HSE06 ΔSCF predicts that an O atom (bonded to 3 Hf at 1.97 to 2.09 Å; 3.8 Å from the defect's centre; 3.2 Å into the amorphous HfO2 from the other interface) at an O vacancy (charge +1; spin moment 1 μB; 5.5 Å into the amorphous HfO2 from the interface) in a stack of a-HfO2-coated a-SiO2 (remark: atoms' shifts narrowly missed their lab check; one small model of the interface; the mean of any spin-split line) has a ΔBE(O 1s) vs. the interior mean of defect-free amorphous HfO2 of -0.07 eV. HSE06 ΔSCF on r2SCAN geometries gives an O atom (neighbours Ga at 1.88 Å (which has 5 O), In at 2.11 Å (6 O), In at 2.14 Å (6 O), In at 2.43 Å (6 O)) in indium gallium oxide (amorphous, 1 In per 2 Ga) (pristine, quenched model 4) (remark: not checked against measurements; a learned potential made the glass) an O 1s core-level shift (CLS) from the mean O binding energy in the pristine film of -0.05 eV. PBEsol ΔSCF on r2SCAN geometries predicts that a niobium-on-zirconium substitution adjacent to an oxygen self-interstitial in monoclinic ZrO2 [P21/c] (charge -1, atom: O with 1 Nb at 2.01 Å, 2 Zr at 2.18 to 2.25 Å and 5 O at 2.30 to 2.59 Å, part of the defect) (remark: such values missed their lab check) has a ΔEB(O 1s) relative to the perfect-crystal O site average of -0.79 eV. r2SCAN ΔSCF on HSE06 geometries predicts that an O atom (bonded to 1 H at 0.98 Å, 1 Si at 1.67 Å and 1 Hf at 2.35 Å; bonded to the added H; 0.5 Å into the amorphous SiO2 from the interface) at an O vacancy with added 2 H (charge +4; 0.7 Å into the amorphous SiO2 from the interface) in a stack of orthorhombic Hf0.5Zr0.5O2(100) on amorphous SiO2 (remark: atoms' shifts narrowly missed their lab check; one small model of the interface; the alloy is an ordered stand-in; the passivant doesn't stay bonded at the defect; includes this model's interface dipole) has a ΔEB(O 1s) relative to the mean defect-free o-Hf0.5Zr0.5O2 line of 3.70 eV. HSE06 ΔSCF on r2SCAN geometries gives an O atom (of a hydroxyl; neighbours Zn at 1.98 Å (which has 4 O), In at 2.23 Å (6 O), In at 2.27 Å (6 O); H at 0.969 Å; 0.97 Å from the defect) at an O vacancy holding two H (charge +2; as one H on metal and a hydroxyl; the missing O was bonded to 3 In and 1 Zn; nearest metals In at 2.1 Å, In at 2.1 Å, In at 2.6 Å, Zn at 2.9 Å and In at 3.2 Å) in indium zinc oxide (amorphous, 2 In per 1 Zn) (remark: a learned potential made the glass; without the cell's charged background, about 0.2 eV higher per unit of positive charge) an O 1s core-level shift (CLS) from the mean O binding energy in the pristine film of 2.05 eV. r2SCAN ΔSCF on r2SCAN+rVV10 geometries predicts that an O atom (bonded to H and C, and to Al of the surface; donating an H bond to O) of intact adsorbed EtOH on Al2O3(0001) (α phase, hydroxylated, terminal OH: 5.1 nm⁻², bridging OH: 5.1 nm⁻²) (θ = 0.73 nm⁻²) (remark: not checked against measurements; a bond of the surface opens) has an O 1s core-level binding-energy shift from O bonded to H and C in ethanol vapor of 1.18 eV, an initial-state part of the O 1s shift (relative to O bonded to H and C in gaseous EtOH) of 2.70 eV and a final-state (screening) part of the O 1s shift (relative to O bonded to H and C in gaseous EtOH) of -1.52 eV. r2SCAN ΔSCF predicts that an added O atom (bonded to 1 Ti at 1.75 Å and 2 Zr at 2.30 to 2.38 Å; 2.5 Å into the monoclinic ZrO2(010) from the electrode's outer plane) at interstitial O (2.5 Å into the monoclinic ZrO2(010) from the electrode's outer plane) in a stack of TiN(001)/m-ZrO2(010)/TiN(001) stack with 5.5 extra O atoms per nm² (remark: atoms' shifts narrowly missed their lab check; one small model of the interface; includes a wider rearrangement of the stack; atoms move off their sites; the shift's zero is unsure by a few tenths of an eV) has an O 1s core-level shift relative to the mean binding energy 3 to 5.5 Å from the metal in defect-free monoclinic ZrO2(010) of -0.83 eV. r2SCAN ΔSCF on HSE06 geometries gives an O atom (bonded to 1 H at 1.00 Å, 1 Ga at 1.88 Å and 1 In at 2.12 Å; bonded to the added H; 2.5 Å into the amorphous InGa3Zn2O8 from the interface) at a Ga vacancy with added 2 H (charge -1; 2.9 Å into the amorphous InGa3Zn2O8 from the interface) in a stack of amorphous HfO2 on amorphous InGa3Zn2O8 (remark: atoms' shifts narrowly missed their lab check; one small model of the interface; includes a wider rearrangement of the stack) a change in the same atom's O 1s binding energy on introducing the defect of 1.30 eV. HSE06 ΔSCF on r2SCAN geometries gives an O atom (neighbours Ga at 1.81 Å (which has 4 O), In at 2.14 Å (5 O), In at 2.17 Å (4 O); 3.38 Å from the defect) at an O vacancy (charge 0; the missing O was bonded to 3 In; nearest metals In at 1.8 Å, In at 2.0 Å, In at 2.5 Å, Zn at 3.4 Å and Ga at 3.5 Å) in a-InGaZnO (In:Ga:Zn = 2:3:1) (remark: not checked against measurements; a learned potential made the glass) an O 1s core-level shift (CLS) from the mean O binding energy in the pristine film of -0.79 eV. r2SCAN ΔSCF on r2SCAN+rVV10 geometries predicts that an O atom (in CH2O2; bonded to C, and to Si of the surface) of reacted HCOOH (inserted into a surface Si-Si bond) on Si(100)-(2×1):H,NH2 with one of each on every dimer and all NH2 along the same edge of the row (θ = 0.85 nm⁻²) (remark: not checked against measurements; other products may be lower) has a ΔBE(O 1s) vs. O bonded to C in HCOOH(g) of -2.95 eV, an initial-state contribution to the O 1s core-level shift relative to O bonded to C in gas-phase HCOOH of -0.11 eV and an O 1s core-level shift minus its initial-state part, relative to O bonded to C in gas-phase HCOOH of -2.84 eV. HSE06 ΔSCF on r2SCAN geometries gives an O atom (neighbours Zn at 1.96 Å (which has 4 O), Zn at 2.05 Å (4 O), In at 2.15 Å (6 O), In at 2.21 Å (6 O)) in amorphous In-Ga-Zn oxide (In:Ga:Zn = 3:1:1) (defect-free, quenched sample 5) (remark: not checked against measurements; a learned potential made the glass) an O 1s core-level shift (CLS) from the mean O binding energy in the pristine film of -0.48 eV. r2SCAN ΔSCF gives a scandium-on-hafnium substitution adjacent to a tantalum-on-hafnium substitution in ordered Hf0.5Zr0.5O2 [Pc] (polar orthorhombic phase, Hf and Zr in alternate (001) planes, charge 0, atom: O with 1 Ta at 2.00 Å, 2 Zr at 2.12 to 2.25 Å and 1 Sc at 2.42 Å, 2.0 Å from the defect) (remark: such values missed their lab check) an O 1s binding energy shift with respect to the corresponding site in the pristine bulk of 0.13 eV, a ΔEB(O 1s) relative to the perfect-crystal O site average of 0.35 eV, an initial-state contribution to the O 1s core-level shift relative to the same site in the perfect crystal of 0.23 eV and a final-state relaxation contribution to the O 1s BE shift from the perfect-lattice value at the same site of -0.10 eV. r2SCAN ΔSCF predicts that an O atom (neighbours Ga at 1.82 Å (which has 4 O), Ga at 1.88 Å (5 O), Zn at 1.97 Å (5 O); 2.64 Å from the defect) at an O vacancy holding one H (charge -1; as H on metal; the missing O was bonded to 2 Ga and 1 Zn; nearest metals Ga at 1.7 Å, Zn at 2.0 Å, Ga at 2.5 Å, Zn at 3.0 Å and Ga at 3.1 Å) in amorphous Ga-Zn oxide (Ga:Zn = 2:1) (remark: not checked against measurements; a learned potential made the glass; metals trap two of the electrons; without the cell's charged background, about 0.2 eV higher per unit of positive charge) has an O 1s core-level shift (CLS) from the mean O binding energy in the pristine film of -0.49 eV. LAK ΔSCF on r2SCAN geometries predicts that an O atom (neighbours Zn at 1.97 Å (which has 4 O), In at 2.15 Å (5 O), In at 2.18 Å (3 O), Zn at 2.27 Å (5 O); 3.51 Å from the defect) at an O vacancy holding one H (charge -1; as H on metal; the missing O was bonded to 1 In, 1 Ga and 1 Zn; nearest metals Ga at 1.6 Å, In at 1.9 Å, Zn at 1.9 Å, Ga at 3.2 Å and In at 3.5 Å) in InGaZnO4 quenched into the amorphous state at 3 K ps⁻¹ (remark: not checked against measurements; a learned potential made the glass; metals trap two of the electrons, and in HSE06 such forms are almost never as stable as charge +1; includes a lasting rearrangement of the glass; without the cell's charged background, about 0.2 eV higher per unit of positive charge) has an O 1s core-level shift (CLS) from the mean O binding energy in the pristine film of -0.56 eV. HSE06 ΔSCF on r2SCAN geometries predicts that a hafnium-on-silicon substitution adjacent to a sodium interstitial in quartz (SiO2) [P3221] (charge +1, atom: O with 1 Si at 1.62 Å, 1 Hf at 1.96 Å and 1 Na at 2.48 Å, 2.0 Å from the defect) (remark: such values missed their lab check) has a binding-energy shift of the O 1s photoemission peak from its position in the defect-free material of 0.19 eV. PBEsol ΔSCF on r2SCAN+rVV10 geometries predicts that an O atom (bonded to H and C; donating an H bond to F) of intact adsorbed HCOOH on F-terminated amorphous HfO2 (6.7 F nm⁻²) (θ = 0.84 nm⁻²) (remark: not checked against measurements; one small patch, and a learned potential made the glass; the surface is metastable, as it has a lower form; at best metastable, as a reacted form is lower; a bond of the surface opens; less sure, as electrons probably drifted into a level that the hole pulls down) has an O 1s CLS vs. gaseous HCOOH (O site bonded to H and C) of -0.89 eV. LAK ΔSCF on r2SCAN geometries predicts that an O atom (of a hydroxyl; neighbours Zn at 2.01 Å (which has 4 O), Zn at 2.03 Å (4 O), Zn at 2.07 Å (4 O); H at 0.968 Å; 0.97 Å from the defect) at interstitial H (charge +1; as a hydroxyl; nearest metals Zn at 2.3 Å, Zn at 2.5 Å, Zn at 2.5 Å, Zn at 2.6 Å and Zn at 2.7 Å) in amorphous Ga-Zn oxide (Ga:Zn = 1:5) (remark: a learned potential made the glass; without the cell's charged background, about 0.2 eV higher per unit of positive charge) has an O 1s core-level shift (CLS) from the mean O binding energy in the pristine film of 1.99 eV. PBEsol ΔSCF on HSE06 geometries predicts that an O atom (bonded to 3 Al at 1.76 to 1.81 Å; 3.2 Å from the defect's centre; 0.3 Å into the amorphous Al2O3 from the interface) at interstitial H (charge +1; 1.5 Å into the amorphous SiO2 from the interface) in a stack of a-Al2O3-coated a-SiO2 (remark: atoms' shifts narrowly missed their lab check; one small model of the interface; includes a wider rearrangement of the stack; not converged with the cell's size) has a change in the same atom's O 1s binding energy on introducing the defect of 0.12 eV and an initial-state part of the defect-induced O 1s BE shift (same atom, with vs. without the defect) of 0.09 eV. r2SCAN ΔSCF gives an O atom (bonded to 3 Al at 1.82 to 1.88 Å; 2.8 Å from the defect's centre; 3.3 Å into the amorphous Al2O3 from the electrode's outer plane) at interstitial O (1.3 Å outside the electrode's outer plane) in a stack of amorphous Al2O3 sandwiched between W(110) electrodes with 6.2 additional O atoms/nm² (remark: atoms' shifts narrowly missed their lab check; one small model of the interface; the stack has a lower, rebuilt form; the shift's zero is unsure by a few tenths of an eV) a ΔBE(O 1s) vs. the defect-free a-Al2O3 average at 3–5.5 Å from the metal of -0.43 eV. HSE06 ΔSCF on r2SCAN geometries gives an O atom (of a hydroxyl; neighbours Ga at 1.85 Å (which has 4 O), Ga at 1.87 Å (5 O); H at 1.062 Å; 1.06 Å from the defect) at interstitial H (charge -1; as a hydroxyl; nearest metals Ga at 2.3 Å, Ga at 2.5 Å, Ga at 2.5 Å, Ga at 2.9 Å and In at 3.3 Å) in a-InGaZnO (In:Ga:Zn = 1:4:1) (remark: a learned potential made the glass; metals trap two of the electrons, and in HSE06 such forms are almost never as stable as charge +1; includes a lasting rearrangement of the glass; without the cell's charged background, about 0.2 eV higher per unit of positive charge) an O 1s core-level shift (CLS) from the mean O binding energy in the pristine film of 1.08 eV. HSE06 ΔSCF on r2SCAN geometries gives an O atom (neighbours Zn at 1.94 Å (which has 5 O), In at 2.08 Å (6 O), In at 2.08 Å (5 O); 3.18 Å from the defect) at an O vacancy holding one H (charge -1; as H on metal; the missing O was bonded to 3 Zn; nearest metals Zn at 1.7 Å, Zn at 1.7 Å, Zn at 2.8 Å, Zn at 3.1 Å and In at 3.1 Å) in indium zinc oxide (amorphous, 1 In per 2 Zn) (remark: not checked against measurements; a learned potential made the glass; it may ionize in a larger cell; metals trap two of the electrons, and in HSE06 such forms are almost never as stable as charge +1; includes a lasting rearrangement of the glass; without the cell's charged background, about 0.2 eV higher per unit of positive charge) an O 1s core-level shift (CLS) from the mean O binding energy in the pristine film of -0.61 eV. PBEsol ΔSCF on HSE06 geometries gives an O atom (bonded to 2 Zn at 1.97 to 2.09 Å and 1 In at 2.18 Å; 3.8 Å from the defect's centre; 6.9 Å into the amorphous InGaZn4O7 from the interface) at N on O's site with added H (charge 0; 6.8 Å into the amorphous InGaZn4O7 from the interface) in a stack of a-Al2O3-coated a-InGaZn4O7 (remark: atoms' shifts narrowly missed their lab check; one small model of the interface; includes a wider rearrangement of the stack) a change in the same atom's O 1s binding energy on introducing the defect of -0.04 eV, an initial-state part of the defect-induced O 1s BE shift (same atom, with vs. without the defect) of 0.07 eV and an O 1s ΔBE, final-state part (with defect minus without, same atom) of -0.11 eV. PBEsol ΔSCF on r2SCAN+rVV10 geometries predicts that an O atom (bonded to C and Si, and to Ti of the surface; O-C 1.43 Å, O-Si 1.70 Å, O-surface Ti 2.21 Å) of intact adsorbed Si(OEt)4 on bare TiN (100) substrate (θ = 0.86 nm⁻²) (remark: not checked against measurements; the hole is probably overscreened in this small cell) has a core-level O 1s binding-energy shift (relative to O bonded to C and Si in gaseous Si(OEt)4, after adding the adsorbate-free surface's work function) of -1.35 eV. r2SCAN ΔSCF on HSE06 geometries gives an O atom (bonded to 1 Ga at 1.84 Å and 2 In at 2.15 to 2.18 Å; 5.1 Å from the defect's centre; 1.3 Å into the amorphous In3GaZn2O8 from the interface) at an O vacancy (charge 0; 1.1 Å into the amorphous In3GaZn2O8 from the interface) in a stack of a-Al2O3-coated a-In3GaZn2O8 (remark: atoms' shifts narrowly missed their lab check; one small model of the interface; includes a wider rearrangement of the stack; atoms move off their sites) a ΔBE(O 1s) vs. the interior mean of defect-free amorphous In3GaZn2O8 of -0.30 eV.